| Crystal | System | Method | Remark | Net spin moment (charge state -1) [μB] | Length of the H atom's shortest bond, to Si (charge state -1) [Å] | Intrinsic atomic orbital (IAO) charge of the H atom (charge state -1) [e] |
|---|---|---|---|---|---|---|
| interstitial H near the SiO₂/4H-SiC interfaces on both polar faces | 0.3 Å into the amorphous SiO2 from interface 2, the C face, (000-1), of 4H-SiC against SiO2, bonded to 1 C + 1 Si at charge +1, bonded to 1 Si at charge -1 | HSE | one site in one model; its depth differs with its charge | 0.00 | 1.461 | -0.18 |